DFT results

r2SCAN predicts that an O atom (bonded to 2 In and 2 Ga; 3.43 Å from the defect) at interstitial H (charge +1; as a hydroxyl; nearest metals In at 2.5 Å, Ga at 2.6 Å, Ga at 2.7 Å, Zn at 2.7 Å and In at 3.0 Å) in InGaZnO<sub>4</sub> in the amorphous state (remark: not checked against measurements; a learned potential made the glass; without the cell's charged background, about 0.2 eV higher per unit of positive charge; with the core hole its sign may differ) has an initial-state O 1s binding-energy shift (relative to its element's mean in the defect-free film) of 0.66 eV and an initial-state O 1s binding-energy shift (relative to the same atom without the defect) of 0.09 eV.
HSE06 (relaxed in HSE06) predicts that H at an interstitial site in amorphous In-Ga-Zn oxide (In:Ga:Zn = 1:1:2 at. ratio) (realization no. 4 of the 162-atom cell, electron chemical potential at the CBM, atomic reference ½H<sub>2</sub>) (remark: a learned potential made the glass; not checked against measurements) has a formation energy at the most stable site (charge +1) of -1.26 eV and a formation energy at the most stable site (charge -1, counting only the hydride at -1) of 0.48 eV.
binary-encounter-Bethe (BEB) theory on Hartree-Fock orbitals with an ωB97M-V threshold predicts that gaseous Nb(OH)2 (name: dihydroxoniobium) (remark: not checked against measurements; Hartree-Fock's electronic state may differ from DFT's) has a peak total electron-impact ionization cross section of 8.80 Å² and an electron energy at the peak of the ionization cross section of 78 eV.
B2GP-PLYP-D3(BJ)//ωB97X-D3(BJ) gives the gas-phase dissociative ionization e⁻ + Hf(CH2Ph)Cl3 → HfCl3⁺ + CH2Ph + 2 e⁻ (remark: not checked against measurements; spin-contaminated) a thermochemical threshold energy at 0 K of 11.03 eV.
ωB97M-V//ωB97X-D3(BJ) gives gaseous CF3C(O)CHC(CF2)OH (remark: not checked against measurements) an adiabatic electron affinity of 2.74 eV.
HSE06 ΔSCF on r2SCAN+rVV10 geometries predicts that a C atom (bonded to 2 F and C, and to O of the surface) of intact adsorbed hexafluorobutadiene on clean α-Al<sub>2</sub>O<sub>3</sub>(0001) slab (0.73 nm⁻² coverage) (remark: not checked against measurements) has a core-level C 1s binding-energy shift (relative to C bonded to 2 F and C in gaseous C4F6) of 0.68 eV.
r2SCAN+rVV10 predicts that a Pca2_1 HfO<sub>2</sub> (100) slab in vacuum (6 cation layers) (polar axis c, 1×2 cell, bare, doped with 1 Al for Hf and 1 interstitial H per 51 Å² cell, dopants in the outermost cation layer) (remark: not checked against measurements; the doped film is only metastable) has a mean effective coordination number of Al of 3.9, a mean bond length of Al of 1.775 Å, a mean Bader charge of Al of 2.47 e, a shortest distance from Al to H of 3.82 Å and a mean change in the bond vectors far from the dopants of 0.02 Å.
HSE06 on r2SCAN+rVV10 geometries gives P21/c Hf<sub>0.5</sub>Zr<sub>0.5</sub>O<sub>2</sub> with 3.12% of the cations replaced by Mg, charge-balanced by O vacancies at 1.56% site concentration (epitaxially strained to the (111) plane of the polar phase at -2% biaxial strain, in its own lowest-energy orientation, single Zr<sub>16</sub>Hf<sub>15</sub>MgO<sub>63</sub> SQS) (remark: not checked against measurements; the monoclinic phase is strongly distorted) a calculated band gap (counting any defect levels) of 5.53 eV.
RPBE on rescaled rev-vdW-DF2 geometries gives I in place of one Si atom in the top plane of the Co/Si-terminated CoSi(100) surface (I relaxes off the site) (remark: the same calculation in rev-vdW-DF2 missed its lab check on pure metals; the clean slab may be magnetic) a substitution energy (I taken from gaseous HI minus ½ H2, Si returned to solid Si) of 0.18 eV.
HSE06 on r2SCAN geometries gives an O atom (bonded to 3 In; 3.86 Å from the defect) at an O vacancy holding one H (charge +1; as H on metal; the missing O was bonded to 3 In; nearest metals In at 2.1 Å, In at 2.3 Å, In at 3.1 Å, In at 3.7 Å and In at 3.9 Å) in In<sub>2</sub>O<sub>3</sub> in the amorphous state (remark: such values missed their lab check; a learned potential made the glass; includes a lasting rearrangement of the glass) a quadrupole coupling C_Q of ¹⁷O of 4.03 MHz.
ωB97M-V//ωB97X-D3(BJ) predicts that the gas-phase dissociative ionization e⁻ + FeCp(CO)2 → FeCp(CO)⁺ + CO + 2 e⁻ (remark: not checked against measurements; a ground state's spin is unsure) has a thermochemical threshold energy at 0 K of 8.11 eV.
LDA on rescaled PBEsol geometries predicts that the (6 -1 1) surface of AlNi [Pm-3m] (unreconstructed, vicinal to Al-ended (100), second lowest-energy edge termination in PBEsol at midway chemical potentials, whose least coordinated atom is Al with 6 neighbours, stoichiometric) (remark: not checked against measurements) has a work function of 4.11 eV.